Simulation summary

Formula	System	Method	Remark	E$_B$(Mo 3d5/2) (E$_F$ = 0, calibrated to one experimental line) [eV]	Mo 3d5/2 core-level shift with respect to the substrate line [eV]
0.5 ML O(3-fold hollow)/Mo(110)-(2×1)	surface Mo atom (bonded to 2 O and 10 Mo, and to N of the adsorbate; 1.0 Å below the adsorbate-free surface's top heavy atom; one of 2 alike) beside reacted Zr(NEtMe)4 (split into C9H24N3Zr (on Mo and O) and C3H8N (on Mo)), areal coverage of 0.55 per square nanometer	RPBE ΔSCF on r2SCAN+rVV10 geometries	its lab check passed, but had no case like this; other products may be lower	228.30	0.41